{"compound": "V_O defect in the interface region of SiO2 on Si(001)", "system": "3.1 Å into the amorphous SiO2 from interface 2, at a site bonded to 2 Si", "method": "HISS", "remark": "one site in one model; one charge is only metastable; its rebonding leaves an atom further out short of a bond; the defect moves or rebonds away from this site; the same calculation in HSE06 missed its lab check", "transition level above valence band of Si (0/-1) [eV]": 3.10, "transition level above valence band of Si (0/-2) [eV]": 2.90, "transition level above valence band of Si (-1/-2) [eV]": 2.69}